DFT results

Stillinger-Weber (force field) gives rhombohedral ordered CdS0.5Se0.5 (R3m) ((0001) in-plane biaxial strain of +3%, no out-of-plane cell relaxation) a ΔE vs. the undeformed cell of 19.90 meV atom⁻¹ and an average in-plane normal stress (+ tensile, − compressive) of 3.839 GPa.
DFT (PBEsol) predicts that hexagonal HgAuNi6 (P-6m2) (ε_biax = +0.75% in the (11-20) plane) has a unit-cell parameter a of 5.219 angstrom, a length of lattice vector c of 4.247 angstrom, a density of 12.52 g/cm^3, an avg. NN distance r_NN of 2.493 angstrom, a smallest first-neighbour distance of nickel of 2.432 angstrom and a longest Ni–X distance (X = first-shell neighbor) of 2.787 angstrom.